First-principles data

Mo (space group Im-3m), tin as a solute on the (110) face, substitutional Sn on a top-layer Mo site at the step foot of unreconstructed vicinal (5 4 -1), 11.5 Å wide terraces, one Sn every 8.1 Å along the [1-11] step direction; GGA-PBEsol; vertical position with respect to the bulk-terminated step edge (positive upward) -1.68 Å; in-plane offset Δx from the unrelaxed step edge in the step-down direction 1.61 Å; minimum Sn-Mo distance 2.73 Å
Cu (space group Fm-3m), ruthenium as a solute on the (111) face, vicinal (332) face without reconstruction, 11.7 Å terraces separated by close-packed B ledges (triangular microfacets), one Ru solute per 7.6 Å of ledge, replacing an outermost-layer Cu atom at the foot of the ledge; GGA-PBEsol; vertical position with respect to the bulk-terminated step edge (positive upward) -2.05 Å; in-plane offset Δx from the unrelaxed step edge in the step-down direction 0.78 Å; minimum Ru-Cu distance 2.50 Å
Ru (space group P63/mmc), solute Au on the (0001) surface, unreconstructed, with the B step (close-packed, with a triangular microfacet), on the vicinal (01-19) surface with terraces 10.5 Å wide on average, between A and B steps in turn, one Au per 8.1 Å of step, with Au attached to the step as an adatom; GGA-PBEsol; vertical position with respect to the bulk-terminated step edge (positive upward) 0.05 Å; in-plane offset Δx from the unrelaxed step edge in the step-down direction 2.31 Å; minimum Au-Ru distance 2.67 Å